DFT results

1. SiFI_ads → SiI_ads + F_ads on silicon-terminated TiSi2(111) with the C54 structure: r2SCAN+rVV10//rev-vdW-DF2 (remark: the same calculation in rev-vdW-DF2 missed its lab check) energy barrier for the surface reaction from the adsorbed initial state 0.91 eV
2. the reaction CHOH* → CH* + OH* on Ir(111) precovered with 7.8 CH per nm², 1.03 nm² cell: r2SCAN+rVV10//rev-vdW-DF2 (remark: the same calculation in rev-vdW-DF2 missed its lab check on clean surfaces' barriers) energy barrier for the surface reaction from the adsorbed initial state 0.68 eV, Ea,rev (from separately adsorbed products) 0.78 eV, ETS(covered) − ETS(clean), both relative to the gas phase 0.48 eV
3. SiCl2F* ⟶ SiClF* + Cl* at the Ni-terminated (100) facet of δ-phase Ni2Si (lattice constants b < a < c): rev-vdW-DF2 (remark: this method missed its lab check; only an estimate, as no saddle converged) energy barrier for the surface reaction from the adsorbed initial state 0.27 eV
4. scission of surface-bound SiHCH3 into surface-bound CH3 and SiH on Ni(111): RPBE//rev-vdW-DF2 energy barrier for the surface reaction from the adsorbed initial state 1.22 eV
5. the reaction CHCC* → CH* + C2* on Al/Co-terminated CoAl(110): optB88-vdW//rev-vdW-DF2 (remark: the same calculation in rev-vdW-DF2 missed its lab check; the barrier may be too low, as DFT didn't follow the whole path) energy barrier for the surface reaction from the adsorbed initial state 0.81 eV
6. scission of surface-bound CHCHO into surface-bound HCO and CH on Pt(111): r2SCAN+rVV10//rev-vdW-DF2 (remark: the same calculation in rev-vdW-DF2 missed its lab check) energy barrier for the surface reaction from the adsorbed initial state 0.78 eV
7. the reaction CCHCHCC(CHC)CHO* → CCHCCHO* + CCHCHC* on Ru(10-15): optB88-vdW//rev-vdW-DF2 (remark: the same calculation in rev-vdW-DF2 missed its lab check) energy barrier for the surface reaction from the adsorbed initial state 0.62 eV
8. the reaction Mo((CH3)3CN)2(C2H5)Cl* → Mo((CH3)3CN)2(C2H4)Cl* + H* on Mo(110): RPBE//rev-vdW-DF2 (remark: a bond is so stretched that an adsorbate may be little more than its pieces) energy barrier for the surface reaction from the adsorbed initial state 0.79 eV
9. AlH(N(CH3)3)(ads) → AlH(ads) + N(CH3)3(ads) on IrAl(110) (Al/Ir-terminated): RPBE//rev-vdW-DF2 (remark: a bond is so stretched that an adsorbate may be little more than its pieces; the saddle has no imaginary mode on a rigid slab) energy barrier for the surface reaction from the adsorbed initial state 0.94 eV
10. the reaction CH3CH2O* → CH3CHO* + H* on Cu(111): RPBE//rev-vdW-DF2 energy barrier for the surface reaction from the adsorbed initial state 1.18 eV
11. reaction Hf(HN(CH3)2)N* → HfN* + HN(CH3)2* on Hf/N-terminated HfN(100): RPBE//rev-vdW-DF2 (remark: the program warned about an electronic state) energy barrier for the surface reaction from the adsorbed initial state 1.10 eV
12. SiN* dissociation to N* and Si* on the Al/Ni-terminated NiAl(110) surface: RPBE//rev-vdW-DF2 energy barrier for the surface reaction from the adsorbed initial state 1.04 eV
13. decomposition of surface-bound SiCl2 to surface-bound SiCl and Cl on Rh(111) with 7.9 coadsorbed CO per nm², in-plane cell area 1.01 nm²: RPBE//rev-vdW-DF2 energy barrier for the surface reaction from the adsorbed initial state 0.53 eV, Ea,rev (from separately adsorbed products) 0.57 eV, ETS(covered) − ETS(clean), both relative to the gas phase 1.48 eV
14. the reaction Ru(Me-amd)2(CO)2* → Ru(Me-amd)(CO)2* + Me-amd* on Al-terminated RuAl(100), Me-amd: N,N'-dimethylacetamidinate: RPBE//rev-vdW-DF2 (remark: the saddle is mainly another motion than the bond's breaking) energy barrier for the surface reaction from the adsorbed initial state 0.79 eV, transition-state energy referenced to the vapor-phase reactant 0.72 eV
15. splitting of COOH* into CO* and OH* on the NbSi2(10-12) surface with silicon as the outermost layer: rev-vdW-DF2 (remark: this method missed its lab check; the surface itself rearranges) energy barrier for the surface reaction from the adsorbed initial state 0.86 eV
16. the reaction WOCl2* → WOCl* + Cl* on W(110): optB88-vdW//rev-vdW-DF2 (remark: the same calculation in rev-vdW-DF2 missed its lab check) energy barrier for the surface reaction from the adsorbed initial state 0.23 eV